Computed values

Formula	Theory	Remark	Thermochemical threshold energy at 0 K [eV]
gas-phase dissociative ionization e⁻ + Te(NH2)(OtBu) → Te(NH2) + OtBu⁺ (rearranged) + 2 e⁻	CCSD(T)//ωB97X-D3(BJ)	not checked against measurements	8.43
gas-phase ion-pair formation e⁻ + SiBr(NMe2)2 → SiBr(NMe2)⁻ + NMe2⁺ (rearranged) + e⁻	ωB97M-V//ωB97X-D3(BJ)	not checked against measurements	7.25